Simulation summary

[TASK] oxygen vacancy close to the interface between amorphous SiO₂ and (2̄01) β-Ga₂O₃, 6.1 Å into the β-Ga2O3 from interface 1, at a site bonded to 4 Ga (remark: one site in one model; not converged with the cell's size; the same calculation in HSE06 missed its lab check): (+2/0) CTL referenced to the VBM of β-Ga₂O₃ = 2.69 eV
[HISS] oxygen vacancy close to the interface between amorphous Al₂O₃ and (2̄01) β-Ga₂O₃, 3.1 Å into the amorphous Al2O3 from interface 1 (remark: one site in one model; one charge is only metastable; a lower structure may be missing; the same calculation in HSE06 missed its lab check): (+2/+1) CTL referenced to the VBM of β-Ga₂O₃ = 6.03 eV, (+2/0) CTL referenced to the VBM of β-Ga₂O₃ = 5.60 eV